DFT results

surface reaction NH₂NH_ads → NH₂_ads + NH_ads over Mo(110) by harmonic transition-state theory on RPBE//rev-vdW-DF2 -> log10 of the forward rate constant in s⁻¹ (200 °C) 9.8, log10 of the forward rate constant in s⁻¹ (300 °C) 10.5, log10 of the forward rate constant in s⁻¹ (400 °C) 11.0, log10 of the backward rate constant in s⁻¹ (300 °C, per site at unit coverages) -10.6
CF₄* dissociation to CF₃* + F* at the (0001) surface of ruthenium by harmonic transition-state theory on optB88-vdW//rev-vdW-DF2 (remark: the same calculation in rev-vdW-DF2 missed its lab check on barriers) -> log10 of the forward rate constant in s⁻¹ (200 °C) -2.3, log10 of the forward rate constant in s⁻¹ (300 °C) 0.5, log10 of the forward rate constant in s⁻¹ (400 °C) 2.4, log10 of the backward rate constant in s⁻¹ (300 °C, per site at unit coverages) -6.0, log10 of the reaction probability per collision from the gas (300 °C) -12.5
N₂O* dissociation to N₂* + O* at the (111) surface of iridium by harmonic transition-state theory on optB88-vdW//rev-vdW-DF2 (remark: the same calculation in rev-vdW-DF2 missed its lab check on barriers) -> log10 of the forward rate constant in s⁻¹ (200 °C) 13.0, log10 of the forward rate constant in s⁻¹ (300 °C) 13.0, log10 of the forward rate constant in s⁻¹ (400 °C) 13.1, log10 of the backward rate constant in s⁻¹ (300 °C, per site at unit coverages) -7.9, log10 of the reaction probability per collision from the gas (300 °C) 0.0